DFT results

crystal, symmetry, system, theory, remark, result
V2Al, Cmcm, -, r2SCAN, -, density of states within about 0.2 eV of the Fermi energy 0.813 states/eV per atom
Sc2PdGa2, Amm2, cell parameters taken from Sc2NiGa2, AM05, -, density of states within about 0.2 eV of the Fermi energy 0.692 states/eV per atom
Ta2ZrTiSi4, Pm, -, WC, -, density of states within about 0.2 eV of the Fermi energy 0.486 states/eV per atom
Gd3S2F4, I4/mmm, uniaxially strained by -1.5% along [001], PBEsol, "doubtful: the average over energy may be far from the value at the Fermi level itself, and can even change the other way", density of states within about 0.2 eV of the Fermi energy 2.526 states/eV per atom
LaPd4Al3, C2/m, under biaxial strain of -1% in the (0001) plane, PBEsol, doubtful: it relaxed to a cell whose proportions differ from the given one's by over 8%, density of states within about 0.2 eV of the Fermi energy 0.507 states/eV per atom; strain energy 2.533 meV per atom; ⟨σ_∥⟩ (tension positive) -2.261 GPa
La2PBr2, P-3m1, -, r2SCAN+D3(BJ), -, density of states within about 0.2 eV of the Fermi energy 0.343 states/eV per atom
Ni2CrSe4, P-42m, -, LDA, -, density of states within about 0.2 eV of the Fermi energy 1.074 states/eV per atom
Li2MoF6, P312, "-1.5% (0001) biaxial strain, out-of-plane dimension fixed", OFR2, doubtful: the cell isn't fully relaxed, density of states within about 0.2 eV of the Fermi energy 0.835 states/eV per atom; spin polarization near the Fermi level 100 %; largest atomic spin magnetic moment 1.695 μ_B; strain energy 2.800 meV per atom; ⟨σ_∥⟩ (tension positive) -2.155 GPa
Zr3SSe3Te2, P3m1, "+2.4% (0001) biaxial strain, out-of-plane dimension fixed", rev-vdW-DF2, -, density of states within about 0.2 eV of the Fermi energy 0.212 states/eV per atom; strain energy 10.47 meV per atom; ⟨σ_∥⟩ (tension positive) 2.575 GPa
Pt2SiGe2, R3m, -, HSE06, -, density of states within about 0.2 eV of the Fermi energy 0.250 states/eV per atom
PtTe, P63/mmc, cell parameters taken from MgTe, r2SCAN+SOC, -, density of states within about 0.2 eV of the Fermi energy 0.682 states/eV per atom
LaIrGa5, P4/mmm, -, LDA, -, density of states within about 0.2 eV of the Fermi energy 0.317 states/eV per atom
Mn2SbN, P-6m2, -, BLYP, not the ground state, density of states within about 0.2 eV of the Fermi energy 1.065 states/eV per atom; mean Fermi velocity ⟨v_F⟩ 2.490 10⁵ m/s; spin polarization near the Fermi level -16.54 %; largest atomic spin magnetic moment 3.005 μ_B
SrIn3, Pm-3m, -, WC, doubtful, density of states within about 0.2 eV of the Fermi energy 0.519 states/eV per atom; mean Fermi velocity ⟨v_F⟩ 8.048 10⁵ m/s
SrCaAu2Ga2, P-3m1, uniaxially strained by -3% along [0001], PBEsol+D3(BJ)+SOC, "doubtful: the k-mesh, or the interpolation on it, may be too coarse", density of states within about 0.2 eV of the Fermi energy 0.547 states/eV per atom
UPb, Pm-3m, -, PBEsol, -, density of states within about 0.2 eV of the Fermi energy 2.522 states/eV per atom; mean Fermi velocity ⟨v_F⟩ 1.450 10⁵ m/s; spin polarization near the Fermi level 71.96 %; largest atomic spin magnetic moment 2.632 μ_B